Simulation summary

- BP(110) (F-43m) on top of GaN(110) (F-43m): r2SCAN+rVV10 work of separation 4.13 J/m², shortest distance across 1.58 Å, interface dipole 1.38 eV
- Cu(111) (Fm-3m) on top of Ir(110) (Fm-3m), coincidence cell 4: r2SCAN+rVV10 work of separation 4.17 J/m², shortest distance across 2.40 Å, contact potential -0.167 eV
- KF(100) (Fm-3m)/BaSe(100) (Fm-3m): r2SCAN+rVV10 with HSE06 band edges valence offset (film less substrate) -4.24 eV, conduction offset (film less substrate) 1.49 eV
- Cs<sub>2</sub>HgO<sub>2</sub>(001) (I4/mmm) on top of LiF(100) (Fm-3m): r2SCAN+rVV10 work of separation 0.260 J/m², shortest distance across 2.01 Å, interface dipole -1.84 eV
- R-3m Y2C(10-14) on Fm-3m CaS(100): r2SCAN+rVV10 with HSE06 band edges (remark: this method failed a lab check: a barrier's change between two metals on one substrate) electron barrier 0.182 eV, hole barrier 3.21 eV
- Ti(10-10) (P6<sub>3</sub>/mmc) on top of TlBr(110) (Pm-3m): r2SCAN+rVV10 (remark: this method failed a lab check: work of separation) work of separation 1.83 J/m²
- Ti(0001) (P6<sub>3</sub>/mmc)/AlSb(111)A (F-43m) interface, coincidence cell 2: r2SCAN+rVV10 with HSE06 band edges (remark: this method failed a lab check: a barrier's change between two metals on one substrate) electron barrier 1.10 eV, hole barrier 0.455 eV [experiment: Ti on AlSb: Schottky barrier for holes = 0.53 eV (p-type)]
- Al(110) (Fm-3m)/CeO<sub>2</sub>(110) (Fm-3m) interface, coincidence cell 3: r2SCAN+rVV10 with HSE06 band edges (remark: this method failed a lab check: a barrier's change between two metals on one substrate) electron barrier 0.712 eV, hole barrier 2.77 eV [experiment: Al on CeO2: Schottky barrier for electrons = 0.62 eV (film, from 400-500 K data, MOS capacitor on p-Si, Schottky emission J-E)]